Calculated properties

Calculations on Ta2CN in P-6m2, no. 187 with optB88-vdW (remark: doubtful: it includes the strain energy of another functional's geometry) yield a total energy with respect to the Imm2 configuration with 62% unlike-atom pairs of -6.337 meV/atom.
With DFT-LDA, we obtain for TaTiN2 in P-6m2 (remark: doubtful: it includes the strain energy of another functional's geometry) a total energy with respect to the Imm2 configuration with 62% unlike-atom pairs of -7.392 meV/atom.